According to r2SCAN, Os2NiW in Cmcm (element: Ni) has an average Ni 2p3/2 screening shift of -0.29 eV.